First-principles data

Compound, Symmetry, Case, Functional, Remark, Result
ZnLiRbF6, "P312, No. 149", -1.5% uniaxial strain parallel to [0001], r2SCAN, -, average lateral strain 0.446 %
Ba3MgO, Pm-3m, -, vdW-DF, -, formation energy -1.22 eV per atom
ordered Mg0.5Zn0.5S, "R3m, No. 160", -, PBEsol, doubtful, c-axis lattice thermal conductivity at room temperature 12.83 W m-1 K-1
TaGdO4, "P2/c, No. 13", -2% isotropic strain within the (001) plane, PBEsol, -, maximum atom-resolved spin moment 6.869 Bohr magnetons; strain energy per atom 8.884 meV/atom; mean biaxial stress (tension positive) -5.912 GPa